First-principles data

crystal, symmetry, theory, result, experiment
SrCd2SbAs, P21/m, r2SCAN+rVV10, magnetic moment 0.00 Bohr magnetons per atom, -
Sr2ThMn2As4, "R-3m, rhombohedral", HSE, theoretical electronic band gap 0.57 eV, -
Mo2C, "P-31m, trigonal", time-dependent LDA, TDDFT principal electron energy-loss peak position 25.5 eV, -
Na5SrSnSb, "R3m, rhombohedral", r²SCAN, magnetic moment 0.00 Bohr magnetons per atom, -
Ca3LaPd4N4, "P4/mmm, tetragonal", r2SCAN+rVV10, density 6.22 g/cm3; formation energy ΔEcp relative to the most competing phases 90 meV/atom; cohesion energy 4.72 eV atom⁻¹; N(EF) 0.54 per eV per atom, -
Ag3Pb2Mg2F11, "P-1, triclinic", r²SCAN, ΔEf -2.51 eV atom⁻¹, -
Zr7Zn, "Fmm2, orthorhombic", GGA-PBEsol, density 6.88 g/cm3; N(EF) 1.05 per eV per atom, -
La2PBr2, P-3m1, optB86b-vdW, density 4.99 g/cm3; formation energy ΔEcp relative to the most competing phases -14 meV/atom; N(EF) 0.36 per eV per atom, -
NaAlSiO4, "Pna2_1, orthorhombic", "r2SCAN, of the electrons alone, at long wavelengths", optical birefringence 0.011; real part of the refractive index 1.526, "NaAlSiO4 (nepheline, P63): size of the birefringence = 0.004, refractive index = 1.542 (at 589 nm)"
Hg2ZnI2Br4, "C222, orthorhombic", r2SCAN+rVV10, magnetic moment 0.00 Bohr magnetons per atom, -
Tl3OBr, Pm-3m, r2SCAN+rVV10, density 8.45 g/cm3; formation energy ΔEcp relative to the most competing phases 278 meV/atom; cohesion energy 2.79 eV atom⁻¹; N(EF) 0.32 per eV per atom, -
AcOsN2, P4/mmm, r²SCAN, "line resistivity at 8 nm linewidth and 300 K (square cross-section, r2SCAN) 12.0 μΩ-cm", -